r2SCAN run on ScZrAu2Si2 [P-6m2] finished: E_form = -0.70 eV per atom
r²SCAN+rVV10 run on Rb3I2Br [Immm] finished: E_form = -1.79 eV per atom
r²SCAN+rVV10 run on Li5BO4 [P2_1/m] finished: E_form = -2.25 eV per atom
r2SCAN run on Fe3PdC [Pm-3m] finished: E_form = 0.10 eV per atom
r2SCAN run on LiNiFeO3 [P3m1] finished: E_form = -1.59 eV per atom
r2SCAN run on Li2VS2 [P-3m1] finished: E_form = -1.36 eV per atom
r²SCAN+rVV10 run on AgHgOBr [P2_1/c] finished: E_form = -0.42 eV per atom
r²SCAN+D4 run on ZrCl4 [P2/c] finished: E_form = -2.16 eV per atom; vs measured: formation enthalpy -234.17 kcal/mol (298 K, chlorination calorimetry)
PBE run on Zr3B4Cl2 [P-3m1] finished: E_form = -1.25 eV per atom
r2SCAN run on MoP2O7 [P2_1] finished: E_form = -2.24 eV per atom
r2SCAN run on NaCu4Se4 [P6_3/mmc] finished: E_form = -0.39 eV per atom
r2SCAN run on MnCrS2 [R-3m] finished: E_form = -0.94 eV per atom
HSEsol run on Li2SnSe2 [P-3m1] finished: E_form = -0.95 eV per atom
PBE run on double perovskite Ba2LuNbO6 finished: E_form = -3.10 eV per atom
r2SCAN run on Zr2AlGe2 [P4/mbm] finished: E_form = -0.59 eV per atom
r²SCAN+U+rVV10 run on K3Na2Mn5O10 [P2_1/m] finished: E_form = -1.99 eV per atom
PBE run on MgZrN2 [R-3m] finished: E_form = -1.35 eV per atom
r²SCAN+D3 run on Mg(H5O2)F3·4H2O [P-1] finished: E_form = -1.45 eV per atom
r2SCAN run on NaUO2Cl2 [Amm2] finished: E_form = -2.73 eV per atom
PBE run on HoPt2Ge2 [P4/nmm] finished: E_form = -0.84 eV per atom
r²SCAN+U run on α-Bi2O3 [P21/c] finished: E_form = -1.37 eV per atom; vs measured: formation enthalpy -578 kJ/mol, or -1.198 eV/atom (298 K)
r²SCAN+rVV10 run on CsFeCu3As2 [Pnma] finished: E_form = -0.21 eV per atom
r2SCAN run on Tc2MnAs [Fm-3m] finished: E_form = -0.18 eV per atom
r²SCAN+U run on NiAlF5 [Immm] finished: E_form = -3.14 eV per atom
r²SCAN+rVV10 run on Hf5Sn2Te3Se9 [Cm] finished: E_form = -1.20 eV per atom
r2SCAN run on B20 CoSi [P213] finished: E_form = -0.48 eV per atom; vs measured: formation enthalpy -100 kJ/mol (298 K)
r²SCAN+rVV10 run on Li2MnN2 [P-3m1] finished: E_form = -0.68 eV per atom
optB86b-vdW run on PrHCl2 [P6_3/mmc] finished: E_form = -1.95 eV per atom
r2SCAN run on Ba3GeSi2O9 [Amm2] finished: E_form = -2.92 eV per atom
r²SCAN+rVV10 run on BaHgTe2 [Pnma] finished: E_form = -1.13 eV per atom
r2SCAN run on PtAc2N2 [I4/mmm] finished: E_form = -1.28 eV per atom
vdW-DF-cx run on NaCaBiI6 [P312] finished: E_form = -0.98 eV per atom